Simulation summary

chalcopyrite CuInS$_{2}$(110), 5.8 Å thin film / GGA-PBEsol / E$_{surf}$: 0.50 J/m2
InGa2PAs2 [P3m1], (11-20) surface, 8.1 Å film / PW91 (remark: doubtful: it includes the strain energy of another functional's geometry) / E$_{surf}$: 0.48 J/m2